Calculated properties

Calculations on CoFeAlSe4 (P4122) with r2SCAN yield a Co 3d orbital occupancy per atom of 7.7, a normalized first moment of the occupied Co 3d projected density of states about the VBM of -1.75 eV, a Fe 3d orbital occupancy per atom of 6.4, a normalized first moment of the occupied Fe 3d projected density of states about the VBM of -3.18 eV, an Al 3p orbital occupancy per atom of 1.8 and a Se 4p orbital occupancy per atom of 4.6.
Calculations on Sc(SeO3)Br (Pnma) with r2SCAN yield a Sc 3d orbital occupancy per atom of 1.2, a normalized first moment of the occupied Sc 3d projected density of states about the VBM of -2.98 eV, a Se 4p orbital occupancy per atom of 2.1, a normalized first moment of the occupied Se 4p projected density of states about the VBM of -5.16 eV, a Br 4p orbital occupancy per atom of 5.5 and a normalized first moment of the occupied Br 4p projected density of states about the VBM of -0.91 eV.
With r2SCAN, we obtain for La2Ir4GaSb3 (P-4m2) a Ga 4s orbital occupancy per atom of 1.2, a band center ε_4s − E_F of occupied Ga states of -6.83 eV, a Ga 4p orbital occupancy per atom of 2.1, a band center ε_4p − E_F of occupied Ga states of -3.36 eV, a Sb 5s orbital occupancy per atom of 1.4 and a band center ε_5s − E_F of occupied Sb states of -10.68 eV.
With r2SCAN, we obtain for IrCu2Zn6 (P-3m1) an Ir 5d orbital occupancy per atom of 8.6, a band center ε_5d − E_F of occupied Ir states of -2.56 eV, a Cu 3d orbital occupancy per atom of 9.8, a band center ε_3d − E_F of occupied Cu states of -3.25 eV, a Zn 3d orbital occupancy per atom of 10 and a band center ε_3d − E_F of occupied Zn states of -7.75 eV.
Calculations on La8GeAs3Te4 (R-3m) with r2SCAN+rVV10 yield a La 5d orbital occupancy per atom of 2.0, a La 4f orbital occupancy per atom of 0.2, a band center ε_4f − E_F of occupied La states of -2.16 eV, a Ge 4s orbital occupancy per atom of 1.3, a band center ε_4s − E_F of occupied Ge states of -7.73 eV and a Ge 4p orbital occupancy per atom of 3.0.
With r2SCAN+rVV10, we obtain for Ba2PdPH (P21/m) a H 1s orbital occupancy per atom of 1.4 and a normalized first moment of the occupied H 1s projected density of states about the VBM of -4.73 eV.
With r2SCAN+U, we obtain for V2OF5 (P1) a V 3d orbital occupancy per atom of 2.9, a normalized first moment of the occupied V 3d projected density of states about the VBM of -3.09 eV, an O 2p orbital occupancy per atom of 4.6, a normalized first moment of the occupied O 2p projected density of states about the VBM of -3.83 eV, a F 2p orbital occupancy per atom of 5.6 and a normalized first moment of the occupied F 2p projected density of states about the VBM of -4.94 eV.
With r2SCAN, we obtain for Nb3FeRu2 (Cmmm) a Nb 4d orbital occupancy per atom of 4.1, a band center ε_4d − E_F of occupied Nb states of -3.05 eV, a Fe 3d orbital occupancy per atom of 6.7, a band center ε_3d − E_F of occupied Fe states of -2.44 eV, a Ru 4d orbital occupancy per atom of 7.2 and a band center ε_4d − E_F of occupied Ru states of -3.42 eV.
With r2SCAN, we obtain for Sc3Mg3Pd2Pt (P-62m) a Sc 3d orbital occupancy per atom of 1.8, a band center ε_3d − E_F of occupied Sc states of -1.94 eV, a Pd 4d orbital occupancy per atom of 9.4, a band center ε_4d − E_F of occupied Pd states of -3.55 eV, a Pt 5d orbital occupancy per atom of 9.3 and a band center ε_5d − E_F of occupied Pt states of -3.77 eV.
Calculations on Na2TlSbF6 (R3) with r2SCAN yield a Sb 5p orbital occupancy per atom of 1.2, a normalized first moment of the occupied Sb 5p projected density of states about the VBM of -4.01 eV, a F 2p orbital occupancy per atom of 5.7 and a normalized first moment of the occupied F 2p projected density of states about the VBM of -3.14 eV.
Calculations on Ge5Te6 (R-3m) with r2SCAN+rVV10 yield a Ge 4s orbital occupancy per atom of 1.8, a band center ε_4s − E_F of occupied Ge states of -7.59 eV, a Ge 4p orbital occupancy per atom of 2.3, a Te 5s orbital occupancy per atom of 1.8, a band center ε_5s − E_F of occupied Te states of -11.24 eV and a Te 5p orbital occupancy per atom of 4.1.
Calculations on Zr2CP (P63/mmc) with r2SCAN yield a Zr 4d orbital occupancy per atom of 2.9, a C 2p orbital occupancy per atom of 3.3, a band center ε_2p − E_F of occupied C states of -2.97 eV, a P 3p orbital occupancy per atom of 3.8 and a band center ε_3p − E_F of occupied P states of -3.06 eV.
Calculations on InGaNpCl6 (P42nm) with r2SCAN+U yield a Np 6d orbital occupancy per atom of 2.1, a Np 5f orbital occupancy per atom of 3.8, a normalized first moment of the occupied Np 5f projected density of states about the VBM of -1.92 eV, a Cl 3p orbital occupancy per atom of 5.3 and a normalized first moment of the occupied Cl 3p projected density of states about the VBM of -2.85 eV.
Calculations on Ca3Ni4In7 (C2/m) with r2SCAN yield a Ni 3d orbital occupancy per atom of 9.0, a band center ε_3d − E_F of occupied Ni states of -1.46 eV, an In 5s orbital occupancy per atom of 1.2, a band center ε_5s − E_F of occupied In states of -5.71 eV, an In 5p orbital occupancy per atom of 2.4 and a band center ε_5p − E_F of occupied In states of -2.86 eV.
With r2SCAN, we obtain for SrAg2Au3 (P6/mmm) an Ag 4d orbital occupancy per atom of 9.9, a band center ε_4d − E_F of occupied Ag states of -5.04 eV, an Au 5d orbital occupancy per atom of 9.8 and a band center ε_5d − E_F of occupied Au states of -4.63 eV.
With r2SCAN+U, we obtain for Mn2Fe3W(PO4)6 (R3) a Mn 3d orbital occupancy per atom of 5.1, a normalized first moment of the occupied Mn 3d projected density of states about the VBM of -2.55 eV, a Fe 3d orbital occupancy per atom of 5.6, a normalized first moment of the occupied Fe 3d projected density of states about the VBM of -6.53 eV, a W 5d orbital occupancy per atom of 3.3 and a normalized first moment of the occupied W 5d projected density of states about the VBM of -5.22 eV.
Calculations on Pr4Mg7Ge6 (C2/m) with r2SCAN yield a Pr 5d orbital occupancy per atom of 2.4, a band center ε_5d − E_F of occupied Pr states of -2.25 eV, a Ge 4s orbital occupancy per atom of 1.5, a band center ε_4s − E_F of occupied Ge states of -8.71 eV, a Ge 4p orbital occupancy per atom of 3.8 and a band center ε_4p − E_F of occupied Ge states of -2.40 eV.
Calculations on Sc10Ga3Ge3 (P-62m) with r2SCAN yield a Ge 4s orbital occupancy per atom of 1.4, a band center ε_4s − E_F of occupied Ge states of -8.57 eV, a Ge 4p orbital occupancy per atom of 3.4 and a band center ε_4p − E_F of occupied Ge states of -2.33 eV.
With r2SCAN+rVV10, we obtain for Ba2MnGaS5 (Cmc21) a Ba 5p orbital occupancy per atom of 6.0, a normalized first moment of the occupied Ba 5p projected density of states about the VBM of -12.40 eV, a Mn 3d orbital occupancy per atom of 5.3, a normalized first moment of the occupied Mn 3d projected density of states about the VBM of -3.35 eV, a Ga 4s orbital occupancy per atom of 1.0 and a normalized first moment of the occupied Ga 4s projected density of states about the VBM of -8.25 eV.
With r2SCAN, we obtain for Pd6Sn2Ge (P-62m) a Pd 4d orbital occupancy per atom of 9.4, a band center ε_4d − E_F of occupied Pd states of -3.15 eV, a Sn 5s orbital occupancy per atom of 1.4, a band center ε_5s − E_F of occupied Sn states of -8.12 eV, a Sn 5p orbital occupancy per atom of 2.6 and a band center ε_5p − E_F of occupied Sn states of -3.79 eV.
With r2SCAN+U, we obtain for K4TlNp3O12 (Im-3m) a K 3p orbital occupancy per atom of 6.0, a band center ε_3p − E_F of occupied K states of -13.72 eV, a Tl 6s orbital occupancy per atom of 1.2, a band center ε_6s − E_F of occupied Tl states of -5.13 eV, a Tl 6p orbital occupancy per atom of 0.7 and a band center ε_6p − E_F of occupied Tl states of -4.98 eV.
Calculations on NiRuGe2 (Pmc21) with r2SCAN yield a Ni 3d orbital occupancy per atom of 8.9, a band center ε_3d − E_F of occupied Ni states of -2.04 eV, a Ru 4d orbital occupancy per atom of 7.5, a band center ε_4d − E_F of occupied Ru states of -2.37 eV, a Ge 4s orbital occupancy per atom of 1.4 and a band center ε_4s − E_F of occupied Ge states of -8.88 eV.
Calculations on CsAgZnCl4 (P21/m) with r2SCAN+rVV10 yield a Cl 3p orbital occupancy per atom of 5.7 and a normalized first moment of the occupied Cl 3p projected density of states about the VBM of -2.29 eV.
Calculations on L10 MnAl with r2SCAN yield a Mn 3d orbital occupancy per atom of 5.8, a band center ε_3d − E_F of occupied Mn states of -2.39 eV, an Al 3p orbital occupancy per atom of 2.5 and a band center ε_3p − E_F of occupied Al states of -3.68 eV.
With r2SCAN+rVV10, we obtain for Cs2NaTl3Br6 (C2/m) a Cs 5p orbital occupancy per atom of 6.0, a normalized first moment of the occupied Cs 5p projected density of states about the VBM of -7.01 eV, a Tl 6s orbital occupancy per atom of 1.9, a normalized first moment of the occupied Tl 6s projected density of states about the VBM of -3.41 eV, a Tl 6p orbital occupancy per atom of 0.8 and a Br 4p orbital occupancy per atom of 5.6.
Calculations on RbIrCdIn2 (P4/mmm) with r2SCAN yield a Rb 4p orbital occupancy per atom of 6.0, a band center ε_4p − E_F of occupied Rb states of -13.10 eV, an Ir 5d orbital occupancy per atom of 8.2, a band center ε_5d − E_F of occupied Ir states of -2.90 eV, a Cd 4d orbital occupancy per atom of 10 and a band center ε_4d − E_F of occupied Cd states of -9.07 eV.
With r2SCAN, we obtain for SrAu4In5 (C2/m) an Au 5d orbital occupancy per atom of 9.6, a band center ε_5d − E_F of occupied Au states of -4.86 eV, an In 5s orbital occupancy per atom of 1.3, a band center ε_5s − E_F of occupied In states of -5.53 eV, an In 5p orbital occupancy per atom of 2.2 and a band center ε_5p − E_F of occupied In states of -3.19 eV.
Calculations on Ti2CuSb3 (P-4m2) with r2SCAN yield a Ti 3d orbital occupancy per atom of 3.0, a band center ε_3d − E_F of occupied Ti states of -1.57 eV, a Cu 3d orbital occupancy per atom of 9.7, a band center ε_3d − E_F of occupied Cu states of -3.09 eV, a Sb 5s orbital occupancy per atom of 1.7 and a band center ε_5s − E_F of occupied Sb states of -9.43 eV.
Calculations on CaLaPt5Ge2 (P4/mmm) with r2SCAN yield a Ge 4s orbital occupancy per atom of 1.4, a band center ε_4s − E_F of occupied Ge states of -9.87 eV, a Ge 4p orbital occupancy per atom of 3.1 and a band center ε_4p − E_F of occupied Ge states of -4.30 eV.
Calculations on Hf2ZnIn (P4/mmm) with r2SCAN yield an In 5p orbital occupancy per atom of 2.3 and a band center ε_5p − E_F of occupied In states of -3.17 eV.
Calculations on MgZn5Ga8 (I-4) with r2SCAN yield a Zn 3d orbital occupancy per atom of 10, a band center ε_3d − E_F of occupied Zn states of -7.82 eV, a Ga 4s orbital occupancy per atom of 1.3, a band center ε_4s − E_F of occupied Ga states of -6.41 eV, a Ga 4p orbital occupancy per atom of 2.5 and a band center ε_4p − E_F of occupied Ga states of -3.73 eV.
Calculations on Na3Mn4Te6 (C2/m) with r2SCAN+rVV10 yield a Mn 3d orbital occupancy per atom of 5.4, a band center ε_3d − E_F of occupied Mn states of -3.08 eV, a Te 5s orbital occupancy per atom of 1.8, a band center ε_5s − E_F of occupied Te states of -10.67 eV, a Te 5p orbital occupancy per atom of 5.0 and a band center ε_5p − E_F of occupied Te states of -2.12 eV.